Computed values

Ge5SiN8 [R-3m] by vdW-DF-cx => calculated direct gap Eg,dir 2.078 eV
CoIrSi₂ [P2₁], -2% axial strain in the [100] direction by PBEsol => unit-cell parameter a 4.471 Å, b-axis lattice constant 4.623 Å, lattice parameter c 4.621 Å, mass density 10.69 g/cc, average distance from each atom to its closest neighbor 2.344 Å, shortest Co–X distance (X in the first shell) 2.329 Å
cubic Ba2BiTaO6 [Fm-3m] by r2SCAN+D3(BJ)-ATM => average volume per atom 15.8 Å^3/atom
Sn2Ge3SiN8 [C2], +1.2% biaxial strain in the (001) plane by PBE => longest Si bond length in the first coordination shell 1.779 Å, strain perpendicular to the (001) plane -0.764 %